Computed values

| formula | symmetry | functional | remark | E$_{mix}$ (ref. Ba$_2$LaNbO$_6$ and Ca$_2$LaNbO$_6$, both C2/m) [meV/atom] |
|---|---|---|---|---|
| BaCa$_3$La$_2$Nb$_2$O$_{12}$ | Pm | BLYP | doubtful: it includes the strain energy of another functional's geometry | 20.62 |
| Ba$_3$CaLa$_2$Nb$_2$O$_{12}$ | Pm | SCAN+rVV10 | doubtful: it includes the strain energy of another functional's geometry | 20.55 |